KCuFeO2F2 [P4/nmm] by r²SCAN+U → mass per unit volume 4.19 g/cm³, formation energy ΔE_cp relative to the most competing phases 149 meV/atom
YZrAsS5 [P-1] by r²SCAN+rVV10 → mass per unit volume 3.58 g/cm³, formation energy ΔE_cp relative to the most competing phases 127 meV/atom, cohesive energy of the solid 4.98 eV atom⁻¹
Sr2SiO4 [I4/mmm] by r2SCAN meta-GGA → mass per unit volume 5.28 g/cm³, formation energy ΔE_cp relative to the most competing phases 232 meV/atom, cohesive energy of the solid 5.87 eV atom⁻¹ [experimental value: Sr2SiO4 (phase not stated): density = 4.506 g/cm³]
LiCr4GaC2 [Pmma] by r2SCAN meta-GGA → mass per unit volume 5.55 g/cm³, formation energy ΔE_cp relative to the most competing phases 104 meV/atom, cohesive energy of the solid 4.19 eV atom⁻¹, density of states at the Fermi energy 0.39 per eV per atom
spinel V3O4 by r2SCAN meta-GGA → mass per unit volume 4.83 g/cm³, formation energy ΔE_cp relative to the most competing phases 3 meV/atom, cohesive energy of the solid 6.18 eV atom⁻¹
BaIr2S4 [P21/m], no spin by r2SCAN meta-GGA → mass per unit volume 7.13 g/cm³, cohesive energy of the solid 5.01 eV atom⁻¹, density of states at the Fermi energy 0.053 per eV per atom
SrSnNbN3 [Pnma] by r2SCAN meta-GGA → mass per unit volume 5.08 g/cm³, formation energy ΔE_cp relative to the most competing phases 160 meV/atom, cohesive energy of the solid 5.04 eV atom⁻¹
Pt2PdGa [I4/mmm] by DFT (PBEsol) → mass per unit volume 16.06 g/cm³, formation energy ΔE_cp relative to the most competing phases 75 meV/atom, density of states at the Fermi energy 0.72 per eV per atom
Sc4Se5 [I4/mmm] by r²SCAN+rVV10 → mass per unit volume 4.75 g/cm³, formation energy ΔE_cp relative to the most competing phases 145 meV/atom, cohesive energy of the solid 5.20 eV atom⁻¹, density of states at the Fermi energy 0.35 per eV per atom
LaMnAlO4 [P1] by r²SCAN+U → mass per unit volume 6.09 g/cm³, formation energy ΔE_cp relative to the most competing phases 45 meV/atom
SrCaMoO5 [P21/c] by r2SCAN meta-GGA → mass per unit volume 4.49 g/cm³, formation energy ΔE_cp relative to the most competing phases 71 meV/atom, cohesive energy of the solid 5.78 eV atom⁻¹
Zr8CoPd8Pb7Bi [R3m] by r2SCAN meta-GGA → mass per unit volume 10.13 g/cm³, formation energy ΔE_cp relative to the most competing phases 63 meV/atom, cohesive energy of the solid 4.75 eV atom⁻¹, density of states at the Fermi energy 0.27 per eV per atom
Co7Al6 [I4/mmm] by DFT (PBEsol) → mass per unit volume 6.53 g/cm³, formation energy ΔE_cp relative to the most competing phases 32 meV/atom, density of states at the Fermi energy 0.45 per eV per atom
MnSi2B12 [Pnma] by r2SCAN meta-GGA → mass per unit volume 2.86 g/cm³, formation energy ΔE_cp relative to the most competing phases 14 meV/atom, cohesive energy of the solid 5.88 eV atom⁻¹
ScTeI7 [P-1] by r²SCAN+rVV10 → mass per unit volume 4.91 g/cm³, formation energy ΔE_cp relative to the most competing phases 1 meV/atom, cohesive energy of the solid 2.59 eV atom⁻¹
CuZn9O10 [P1] by r²SCAN+U+rVV10 → mass per unit volume 5.77 g/cm³, formation energy ΔE_cp relative to the most competing phases 38 meV/atom
CaZnSn2 [R-3m] by r2SCAN meta-GGA → mass per unit volume 5.29 g/cm³, formation energy ΔE_cp relative to the most competing phases 69 meV/atom, cohesive energy of the solid 2.89 eV atom⁻¹, density of states at the Fermi energy 0.16 per eV per atom
rhombohedral BiFeO3 [R3c] by r²SCAN+U → mass per unit volume 8.29 g/cm³ [experimental value: density = 8.331 g/cm³ (perovskite, from unit-cell volume)]
Mg2Ti(CN2)N2 [P2/c] by r²SCAN+rVV10 → mass per unit volume 3.42 g/cm³, formation energy ΔE_cp relative to the most competing phases 29 meV/atom, cohesive energy of the solid 5.61 eV atom⁻¹
AgPtAuO2 [C2/m] by r2SCAN meta-GGA → mass per unit volume 13.03 g/cm³, cohesive energy of the solid 3.90 eV atom⁻¹, density of states at the Fermi energy 0.162 per eV per atom
TiMoC2 [R-3m] by r2SCAN meta-GGA → mass per unit volume 6.85 g/cm³, formation energy ΔE_cp relative to the most competing phases 109 meV/atom, cohesive energy of the solid 6.91 eV atom⁻¹, density of states at the Fermi energy 0.31 per eV per atom
Cd4MnFe4Al6S20 [R-3m] by r2SCAN meta-GGA → mass per unit volume 3.74 g/cm³, formation energy ΔE_cp relative to the most competing phases 58 meV/atom, cohesive energy of the solid 3.96 eV atom⁻¹
La3AgO5 [Pbca] by r2SCAN meta-GGA → mass per unit volume 5.90 g/cm³, cohesive energy of the solid 6.29 eV atom⁻¹
CoMnFeCrN4 [P4/nmm] by r2SCAN meta-GGA → mass per unit volume 6.62 g/cm³, formation energy ΔE_cp relative to the most competing phases 148 meV/atom, cohesive energy of the solid 4.68 eV atom⁻¹, density of states at the Fermi energy 0.30 per eV per atom
SrO2 [P4332] by r2SCAN meta-GGA → mass per unit volume 2.74 g/cm³, cohesive energy of the solid 4.21 eV atom⁻¹ [experimental value: SrO2 (I4/mmm): density = 4.78 g/cm³]
FeBeSi2 [I-4m2] by r2SCAN meta-GGA → mass per unit volume 4.38 g/cm³, cohesive energy of the solid 4.29 eV atom⁻¹, density of states at the Fermi energy 0.216 per eV per atom
CuTiSe2 [P3m1] by r²SCAN+rVV10 → mass per unit volume 5.77 g/cm³, cohesive energy of the solid 4.45 eV atom⁻¹, density of states at the Fermi energy 0.119 per eV per atom
Ti4Ru3Cu3 [R-3m] by r2SCAN meta-GGA → mass per unit volume 7.83 g/cm³, formation energy ΔE_cp relative to the most competing phases 217 meV/atom, cohesive energy of the solid 5.26 eV atom⁻¹, density of states at the Fermi energy 0.60 per eV per atom
Lu2HgSiO6 [P21/c] by r²SCAN+rVV10 → mass per unit volume 8.75 g/cm³, formation energy ΔE_cp relative to the most competing phases 17 meV/atom, cohesive energy of the solid 6.19 eV atom⁻¹
LaScHfO5 [P21] by r2SCAN meta-GGA → mass per unit volume 6.67 g/cm³, formation energy ΔE_cp relative to the most competing phases 61 meV/atom, cohesive energy of the solid 7.35 eV atom⁻¹
Mo2MnAlGe5 [C2] by DFT (PBEsol) → mass per unit volume 8.25 g/cm³, formation energy ΔE_cp relative to the most competing phases 61 meV/atom, density of states at the Fermi energy 0.07 per eV per atom
Li2Ti2VN5 [P-1] by r2SCAN meta-GGA → mass per unit volume 3.57 g/cm³, formation energy ΔE_cp relative to the most competing phases 14 meV/atom, cohesive energy of the solid 5.48 eV atom⁻¹